Simulation summary

Formula; Case; Functional; Remark; Lower limit of log10 r_uptake(Cu(110)) − log10 r_uptake(HfO2) at 150 °C; Lower limit of log10 r_uptake(Cu(110)) − log10 r_uptake(HfO2) at 250 °C; Upper limit of the common logarithm of the uptake rate on Cu(110) divided by that on HfO2, 150 °C; Upper limit of the common logarithm of the uptake rate on Cu(110) divided by that on HfO2, 250 °C
clean Cu(110) surface versus an a-HfO2 surface with 6.7 OH groups per nm²; "initial uptake of tetrakis(dimethylamido)hafnium after the inhibitor butanethiol (100 Pa; a full layer wherever it stays), precursor at 10 Pa"; transition-state theory on r2SCAN+rVV10 (no better than guessing on published processes); "this method missed its lab check on sticking probabilities; first steps on ideal surfaces, not a film's selectivity; one patch of a glass that a learned potential made; the limits are for a further step that takes 1 s or no time; this approach missed its lab check on selectivity; uptake on Cu(110) is rough; uptake on HfO2 may be too low"; -44.4; -37.7; -31.1; -24.8